Calculated properties

Crystal	Space group	Case	lab value	Functional	Remark	Result
InGa3As4	Amm2	-	-	HSE	-	energy of mixing ΔE_mix (reference states: InAs and GaAs, both in space group P42/mnm) 18.68 meV per atom
Ga2 O4 Sr1	Ama2, No. 40	N at the O position (site 1 of 3), 1 in 24	-	r2SCAN+D3(BJ)-ATM	-	ΔE_sub 5.06 eV
Ag1 Pd2 Sn1	Fm-3m, No. 225	(1 1 0) surface plane, 6.8 Å film	-	HSE12	-	near-Fermi-level density of states (DOS, window half-width ≈ 0.2 eV) 0.364 states/eV per atom
Mg8In3	C2/m	(100) surface, 14.4 Å film	-	r²SCAN	-	electron work function 3.66 eV
Co1 Cu1 Pt1	I4mm, No. 107	(1 0 0) surface plane, 5.3 Å film	-	LDA	-	near-Fermi-level density of states (DOS, window half-width ≈ 0.2 eV) 1.166 states/eV per atom; electron spin polarization in an energy window around EF -61.55 %; maximum spin magnetic moment on a single atom 1.830 Bohr magnetons
Co1 La1 P2 Pd1	P4/nmm, No. 129	(1 1 0) surface plane, 8.2 Å film	-	HSE12	-	calculated band gap Eg 0.00 eV
Al5 Au1 Ga1 La1	P4mm, No. 99	-	-	PET-OMAD-S (machine-learned potential)	-	cell volume per atom 19.3 Å³/atom
Ag1 Cu3	Imma, No. 74	(0 0 1) surface plane, 7.4 Å film	-	r²SCAN	-	electron work function 4.34 eV
Rh4Al	I4/m	(110) surface, 4.2 Å film	-	HISS	-	near-Fermi-level density of states (DOS, window half-width ≈ 0.2 eV) 0.543 states/eV per atom
chalcopyrite CuAlS2	-	-	band gap = 3.49 eV (chalcopyrite, direct)	HSE	-	calculated largest spacing between adjacent energy levels near the Fermi level 3.146 eV; calculated energy of the lowest unoccupied state relative to the highest occupied state 3.146 eV
FeTeO3F	P21/c	(001) surface, 18.5 Å film	-	HSE	not the ground state	calculated band gap Eg 2.62 eV
D019 Co3Pt	-	neutral Co monovacancy, 24-atom cell	-	LDA	-	near-Fermi-level density of states (DOS, window half-width ≈ 0.4 eV) 1.076 states/eV per atom; electron spin polarization in an energy window around EF -44.65 %; total spin moment ms of the cell 30.98 Bohr magnetons; maximum spin magnetic moment on a single atom 1.755 Bohr magnetons